Calculated properties

With SevenNet-0 (machine-learned potential), we obtain for La₂Ir₄GaSn₃ (space group P4̄m2, tetragonal) (remark: without LO-TO splitting) a highest Γ-point phonon frequency of 209 cm⁻¹.

Calculations on NbZrW₂C₄ (space group P2/m, monoclinic) with PET-OMAD-S (machine-learned potential) (remark: without LO-TO splitting) yield a highest Γ-point phonon frequency of 712 cm⁻¹.

With MACE-MPA-0 (machine-learned potential), we obtain for Fe₃Zn (space group I4/mmm, tetragonal) (remark: doubtful: it relaxed to a cell whose proportions differ from the given one's by over 8%; without LO-TO splitting) a highest Γ-point phonon frequency of 210 cm⁻¹.

Calculations on Y₃Ni₃Sn (space group Cmcm, orthorhombic) with MACE-MPA-0 (machine-learned potential) (remark: without LO-TO splitting) yield a highest Γ-point phonon frequency of 206 cm⁻¹.

Calculations on Zr2NbCo2 (space group Immm) with PET-OMat-S (machine-learned potential) (remark: without LO-TO splitting) yield a highest Γ-point phonon frequency of 236 cm⁻¹.

Calculations on Ag₃Pt₃NiSn (space group Amm2, orthorhombic) with SevenNet-l3i5 (machine-learned potential) (remark: without LO-TO splitting) yield a highest Γ-point phonon frequency of 185 cm⁻¹.

With DFT-PBEsol, we obtain for Fe₆IrSi (space group R3̄m, rhombohedral) (remark: without LO-TO splitting) a highest Γ-point phonon frequency of 335 cm⁻¹.

With DFT-PBEsol, we obtain for CsCl-type AgSc ((001) biaxial strain, ε∥ = +1%, ε⊥ = 0) (remark: without LO-TO splitting) a highest Γ-point phonon frequency of 160 cm⁻¹.

With vdW-DF2, we obtain for Sr₄Sb₂O (space group I4mm, tetragonal) (remark: without LO-TO splitting) a highest Γ-point phonon frequency of 285 cm⁻¹.

Calculations on Cs2TlBr3 (space group Immm) with DFT-r2SCAN (remark: without LO-TO splitting) yield a highest Γ-point phonon frequency of 93 cm⁻¹.

With PET-OMat-S (machine-learned potential), we obtain for NaAg₂PS₄ (space group I4̄2m, tetragonal) (remark: without LO-TO splitting) a highest Γ-point phonon frequency of 490 cm⁻¹.

With WC, we obtain for Y₂NiZn (space group P4/mmm, tetragonal) (remark: without LO-TO splitting) a highest Γ-point phonon frequency of 181 cm⁻¹.